## AuPa(PO4)2 (C2/m)
r2SCAN + SOC results
electronic band gap at the r2SCAN+SOC level: 1.27 eV

## YAlO3 (Pmc21)
r2SCAN + SOC results
electronic band gap at the r2SCAN+SOC level: 4.99 eV

## Cs2PbCdF6 (Fm-3m)
r2SCAN + SOC results
electronic band gap at the r2SCAN+SOC level: 4.04 eV

## C10H16N8O3 (I41)
r2SCAN + SOC results
electronic band gap at the r2SCAN+SOC level: 3.41 eV

## C8H9NS (P21/c, no. 14)
r2SCAN + SOC results
electronic band gap at the r2SCAN+SOC level: 3.20 eV

## La4Si2O7Se3 (I41/amd, no. 141)
r2SCAN + SOC results
electronic band gap at the r2SCAN+SOC level: 2.69 eV

## RuCd2H6 (Fm-3m, no. 225)
r2SCAN + SOC results
electronic band gap at the r2SCAN+SOC level: 3.14 eV

## C36H38 (P-1)
r2SCAN + SOC results
electronic band gap at the r2SCAN+SOC level: 2.76 eV

## La4MgSi3O13 (P63, no. 173)
r2SCAN + SOC results
electronic band gap at the r2SCAN+SOC level: 5.23 eV

## Na2S4O6·2H2O (C2)
r2SCAN + SOC results
electronic band gap at the r2SCAN+SOC level: 3.99 eV

## Cu2SiO3 (Cmc21, no. 36)
r2SCAN + SOC results
electronic band gap at the r2SCAN+SOC level: 1.63 eV

## HgB12H12 (C2/c, no. 15)
r2SCAN + SOC results
electronic band gap at the r2SCAN+SOC level: 2.68 eV